CoSi on InAlP2(001) was studied in r2SCAN meta-GGA, where its interfacial energy γ equals 1.77 J m-2. Within r²SCAN+rVV10, a film of rhombohedral CuAlO₂(011̄2) on cuprite Cu₂O(110) is found to have an interface separation energy of 1.13 J m-2, a shortest distance across the interface of 1.87 Å and an interface dipole potential of -0.153 eV. Within r²SCAN+rVV10, C2/c SrSiO3(10-1) on Pnma Cd2GeAs4(100) is found to have an interface separation energy of 0.636 J m-2, a shortest distance across the interface of 1.89 Å and an interface dipole potential of -0.910 eV. Within r²SCAN+rVV10, a film of rhombohedral ZnTiO₃(101̄4) on rhombohedral MgTiO₃(101̄4), coincidence cell 2 is found to have an interface separation energy of 2.49 J m-2, a shortest distance across the interface of 2.01 Å and an interface dipole potential of 0.382 eV. Within r²SCAN+rVV10, R-3m MgCN2(11-20) on P-1 CaGe2O5(10-1), fit 2 is found to have an interface separation energy of 1.18 J m-2, a shortest distance across the interface of 1.99 Å and an interface dipole potential of 0.281 eV. a film of bct In(001) on hexagonal Tc(0001), coincidence cell 2 was studied in r²SCAN+rVV10, where its interface separation energy equals 2.64 J m-2, its shortest distance across the interface equals 2.78 Å and its contact potential difference (CPD) equals -0.659 eV. Within r²SCAN+rVV10, a film of H-phase Ti₂AlN(0001) on rhombohedral InSe(0001) is found to have a shortest distance across the interface of 2.45 Å and an interface dipole potential of -0.188 eV. Within DD-r²SCANH with spin-orbit coupling, Al₂CuAgTe₄ (I4̄) is found to have a calculated VBM–CBM gap of 2.09 eV. Within r²SCAN+rVV10 with HSE06 band edges, a tetragonal Bi₂OS₂(001)/cubic SrTiO₃(100) stack is found to have a ΔE_v (Bi₂OS₂ relative to SrTiO₃) of 1.88 eV and a ΔE_c (Bi₂OS₂ relative to SrTiO₃) of -0.511 eV. a film of trirutile-type Bi₂MgO₆(101) on TiO₂(101) (P4₂/mnm) was studied in r²SCAN+rVV10, where its interface separation energy equals 1.56 J m-2, its shortest distance across the interface equals 1.79 Å and its interface dipole potential equals 0.320 eV. Within r²SCAN+rVV10, a film of cubic ThN(100) on tetragonal SnO(001) (remark: this method failed a lab check: work of separation) is found to have an interface separation energy of 0.928 J m-2. Within r²SCAN+rVV10 with HSE06 band edges, F-43m BeTe(100) on I41/amd BaCu2O2(001), fit 2 is found to have a ΔE_v (BeTe relative to BaCu₂O₂) of 1.00 eV and a ΔE_c (BeTe relative to BaCu₂O₂) of 0.800 eV. Within r²SCAN+rVV10 with HSE06 band edges, a monoclinic Ba₂Bi₂O₅(100)/rhombohedral NaLuS₂(101̄4) stack is found to have a ΔE_v (Ba₂Bi₂O₅ relative to NaLuS₂) of -0.522 eV and a ΔE_c (Ba₂Bi₂O₅ relative to NaLuS₂) of -1.04 eV. hexagonal close-packed Os(0001)/cubic CsHgF₃(100) was studied in r²SCAN+rVV10 with HSE06 band edges (remark: this method failed a lab check: a barrier's change between two metals on one substrate), where its n-type SBH equals -0.0609 eV and its p-type SBH equals 2.39 eV. a film of hexagonal TaB₂(101̄1) on marcasite-type NiSb₂(010) was studied in r²SCAN+rVV10, where its interface separation energy equals 1.32 J m-2, its shortest distance across the interface equals 2.29 Å and its contact potential difference (CPD) equals -0.167 eV. a film of hexagonal TaB₂(101̄1) on half-Heusler NbFeSb(110) was studied in r²SCAN+rVV10 (remark: this method failed a lab check: work of separation), where its interface separation energy equals 2.91 J m-2. R-3c AlF3(10-11) on P63/mmc WSe2(0001) was studied in r²SCAN+rVV10, where its interface separation energy equals 0.167 J m-2, its shortest distance across the interface equals 3.03 Å and its interface dipole potential equals 0.143 eV. Within r²SCAN+rVV10 with HSE06 band edges, a hexagonal AlN(112̄0)/HfO₂(010) (Pbca) stack is found to have a ΔE_v (AlN relative to HfO₂) of 0.943 eV and a ΔE_c (AlN relative to HfO₂) of 0.578 eV. ordered ZnSe₀.₂₅S₀.₇₅ (R3m) was studied in r2SCAN meta-GGA, where its largest principal effective mass of holes equals 29.07 m_0, its VB1–VB2 splitting at the VBM equals 0.00 eV, its smallest energy separation to the next band among states near the valence band maximum equals 0.00 eV and its splitting between the spin-up and spin-down valence band maxima equals 0.00 eV. BaSnS3 (Pnma) was studied in HSE06 hybrid DFT, where its calculated VBM–CBM gap equals 1.68 eV. Zr3Pt on amorphous HfSiO4 was studied in r2SCAN meta-GGA (remark: a learned potential made the glass), where its work function of the separated electrode equals 3.31 eV and its ideal work of separation with unrelaxed surfaces equals 2.41 J m-2. Within r²SCAN+rVV10, a film of face-centered cubic Pt(110) on hexagonal TlInS₂(101̄2), coincidence cell 2 (remark: this method failed a lab check: work of separation) is found to have an interface separation energy of 2.16 J m-2. a cubic Y₂O₃(110)/cubic ZnTe(110) stack was studied in r²SCAN+rVV10 with HSE06 band edges, where its ΔE_v (Y₂O₃ relative to ZnTe) equals -1.63 eV and its ΔE_c (Y₂O₃ relative to ZnTe) equals 2.02 eV. a film of α-CaF₂(111) on hexagonal ZnO(0001)A was studied in r²SCAN+rVV10, where its interface separation energy equals 0.864 J m-2, its shortest distance across the interface equals 2.03 Å and its interface dipole potential equals 2.14 eV. a film of orthorhombic PbBi₂S₄(001) on cubic CdTe(110) was studied in r²SCAN+rVV10, where its interface separation energy equals 0.240 J m-2, its shortest distance across the interface equals 2.75 Å and its interface dipole potential equals 0.111 eV. a film of SnSe(010) (Cmcm) on tetragonal BiOF(001) was studied in r²SCAN+rVV10, where its interface separation energy equals 0.383 J m-2, its shortest distance across the interface equals 2.76 Å and its interface dipole potential equals 0.0266 eV. a film of cubic Ni₃Ge(110) on monoclinic YTaO₄(001) was studied in r²SCAN+rVV10, where its shortest distance across the interface equals 1.88 Å and its interface dipole potential equals -0.258 eV. SnCa₂O₄ (Pbam) was studied in an estimate of the branch point (r²SCAN), where its branch-point energy E_BP above the valence-band edge equals 3.03 eV. Within r²SCAN+rVV10, a film of orthorhombic SrN₆(011) on tetragonal MnF₂(100) is found to have an interface separation energy of 0.679 J m-2, a shortest distance across the interface of 2.10 Å and an interface dipole potential of -0.208 eV. a cubic PbSe(100)/tetragonal AgGaSe₂(101) stack was studied in r²SCAN+rVV10 with HSE06 band edges, where its ΔE_v (PbSe relative to AgGaSe₂) equals 0.743 eV and its ΔE_c (PbSe relative to AgGaSe₂) equals -0.334 eV. an orthorhombic LaYO₃(001)/cubic GeTe(100) stack, coincidence cell 3 was studied in r²SCAN+rVV10 with HSE06 band edges, where its ΔE_v (LaYO₃ relative to GeTe) equals -3.32 eV and its ΔE_c (LaYO₃ relative to GeTe) equals 2.76 eV. Within HSE06 + spin-orbit coupling, the In₀.₈₁₂₅Al₀.₁₈₇₅As₀.₆₂₅Sb₀.₃₇₅/GaAs₀.₀₆₂₅Sb₀.₉₃₇₅ heterojunction, (110) orientation, at the in-plane lattice constant of InAs is found to have a ΔE_c (GaAs₀.₀₆₂₅Sb₀.₉₃₇₅ relative to In₀.₈₁₂₅Al₀.₁₈₇₅As₀.₆₂₅Sb₀.₃₇₅) of 0.446 eV, a ΔE_v (In₀.₈₁₂₅Al₀.₁₈₇₅As₀.₆₂₅Sb₀.₃₇₅ relative to GaAs₀.₀₆₂₅Sb₀.₉₃₇₅) of -0.285 eV, a calculated bandgap of In₀.₈₁₂₅Al₀.₁₈₇₅As₀.₆₂₅Sb₀.₃₇₅ of 0.382 eV and a calculated bandgap of GaAs₀.₀₆₂₅Sb₀.₉₃₇₅ of 0.544 eV.